Simulation summary

| Compound | Space group | Method | Intensity reflection coefficient at 450 nm [%] | Intensity reflection coefficient at 550 nm [%] | Intensity reflection coefficient at 633 nm [%] | Intensity reflection coefficient at 650 nm [%] |
|---|---|---|---|---|---|---|
| Sr2Cu4SnAs3 | P-4m2 | r²SCAN | 39 | 32 | 36 | 39 |
| In$_{2}$Ag$_{2}$Mg$_{2}$La | No. 166 | r²SCAN | 49 | 52 | 50 | 50 |
| In$_{6}$Zn$_{3}$Sr$_{2}$ | No. 189 | r²SCAN | 68 | 64 | 62 | 63 |
| Ca2Ni3PtSn4 | P-4m2 | r²SCAN | 42 | 51 | 61 | 62 |
| Zn$_{5}$Ir$_{3}$ | No. 139 | r²SCAN | 50 | 57 | 61 | 62 |
| Ti3C2Bi | P63/mmc | r²SCAN | 47 | 42 | 49 | 51 |
| Sr2PdAuSb2 | P-6m2 | r2SCAN+rVV10 | 39 | 43 | 39 | 38 |
| Au$_{3}$Sc$_{2}$Ca | No. 123 | r²SCAN | 35 | 34 | 55 | 58 |
| Ir$_{2}$Rh$_{3}$Cr$_{3}$ | No. 71 | r²SCAN | 65 | 64 | 66 | 67 |
| Pt$_{3}$MoW | No. 12 | r²SCAN | 60 | 62 | 64 | 64 |
| CoFeHf$_{2}$ | No. 123 | r²SCAN | 47 | 49 | 47 | 46 |
| InCu$_{3}$Ca$_{4}$ | No. 25 | r²SCAN | 55 | 68 | 70 | 70 |
| BaInGa2Ge | Imm2 | r²SCAN | 62 | 59 | 59 | 58 |
| ZnAu$_{11}$Ba | No. 12 | r²SCAN | 49 | 61 | 71 | 72 |
| CaAu2Zn6 | P4/mmm | r²SCAN | 74 | 63 | 79 | 79 |
| GaZn$_{5}$Cu$_{6}$ | No. 65 | r²SCAN | 52 | 45 | 76 | 82 |